Simulation summary

According to DFT (r2SCAN), As1 Co1 Pd1 Sb1 in No. 25 (-2.4% biaxial strain in the (001) plane) has a cell volume per atom of 17 Å³/atom. According to AM05, ordered Ta0.5Nb1.5CN in No. 12 (+1.5% biaxial strain in the (100) plane) has a cell volume per atom of 11 Å³/atom. At the PET-MAD-S 1.6+D3(BJ) (machine-learned potential) level, ordered Hf0.25Zr0.5Ti0.25O2 in No. 35 (+1.6% biaxial strain in the (001) plane) shows a cell volume per atom of 12 Å³/atom. According to DFT (PBE), Au1 Cu1 Sn2 in No. 51 (-3% uniaxial strain along [010]) has a cell volume per atom of 22 Å³/atom. At the PBE+D2 level, Y2ScInN4 in I-4m2 shows a calculated bandgap energy of 0.8 eV. Experiment gives Ni (Fm-3m) a bulk modulus of 176 GPa (fcc, commercial purity). According to DFT (PBE), face-centered cubic nickel has a K0 of 192 GPa. At the DFT (r2SCAN) level, ordered NiSi0.25Ge0.75 in No. 6 shows a mean density of states in a window of roughly ±0.2 eV centred on EF of 0.275 states/eV per atom. According to DFT (PBEsol), Mo1 P3 Ta1 W1 in No. 156 (remark: doubtful: it includes the strain energy of another functional's geometry) has an E_form of -0.7 eV per atom. At the rigid-ion Morse (force field) level, BaGeO3 (barium germanate) in No. 186 (remark: doubtful) shows a lowest zone-centre optic mode frequency (negative when imaginary) of 43.25 cm-1. According to DFT (PBEsol), ordered Sc0.8In0.2N in No. 139 (+3% uniaxial strain along [110], other dimensions held) (remark: doubtful) has a strain energy per atom of 10.77 meV atom⁻¹. According to DFT (LDA), Cr1 Cu1 Se1 Te1 in No. 156 (-0.8% uniaxial strain along [0001]) has a calculated bandgap energy of 0.0 eV. According to PBE+U, C2 Gd2 Re1 in No. 62 has a net magnetization of 2.9 μ_B/atom.